crystal, symmetry, case, functional, V/N [Å^3/atom]
TaTi intermetallic, "Pm3̄m, No. 221", "(1,1) superlattice", MS-B86bl, 17.2